CrKRbCsF<sub>6</sub> (F-43m) by PBEsol (remark: doubtful: the cell and its end members may not have kept one structure) => mixing enthalpy with respect to Fm-3m Cs<sub>2</sub>KCrF<sub>6</sub> and Fm-3m Rb<sub>2</sub>KCrF<sub>6</sub> 1.353 meV per atom